First-principles data

the formation of adsorbed atomic Al and adsorbed N(CH3)3 from Al(N(CH3)3)* on Rh(111) was studied in harmonic transition-state theory on optB88-vdW//rev-vdW-DF2 (remark: the same calculation in rev-vdW-DF2 missed its lab check on barriers), where its log10(kf/s⁻¹) at 200 °C equals 2.5, its log10(kf/s⁻¹) at 300 °C equals 4.4, its log10(kf/s⁻¹) at 400 °C equals 5.7 and its log10(k_rev/s⁻¹) at 300 °C, per site at unit coverages equals 7.1.